DFT results

HfSi2 on top of c-BN(110) was studied in r²SCAN with HSE06 band edges (remark: this method failed its lab check), where its Schottky barrier Φn equals 2.63 eV and its Schottky barrier Φp equals 3.15 eV.
I41/a BaWO4(001) on I4/mmm Ba2SnO4(001) was studied in r²SCAN+rVV10 with HSE06 band edges, where its ΔEv (film relative to the substrate) equals -1.82 eV and its ΔEc (film relative to the substrate) equals -0.03 eV.